## BaSrZnTeO6 (space group F-43m)
HSE06 results
computed E_g: 3.0 eV

## Cs₂PtTe₃ (space group Cmcm)
HSE06 results
computed E_g: 1.2 eV

## Fr3SbTe3 (space group R3m)
HSE06 results
computed E_g: 1.9 eV

## TaAsO₄ (space group Pna2₁)
HSE06 results
computed E_g: 4.5 eV